Simulation summary

Task: estimate the r2SCAN result for Li2YScO4 (space group P2/c).
Answer: theoretical electronic band gap 4.89 eV

Task: estimate the r2SCAN result for MnRuAl (space group Cmmm).
Answer: theoretical electronic band gap 0.00 eV

Q: What does PBE give for Fe3AlO6 (space group R3)?
A: The theoretical electronic band gap is 0.56 eV.

Task: estimate the HSE06+D3 result for BaGeOTeSe (space group P212121).
Answer: theoretical electronic band gap 3.18 eV